Simulation summary

r2SCAN run on HfPt2S2Se4 in P3m1, at 1 GPa finished: calculated minimum direct band gap = 1.060 eV
SCAN+rVV10 run on SrCu2O4 in I41/a finished: calculated minimum direct band gap = 1.026 eV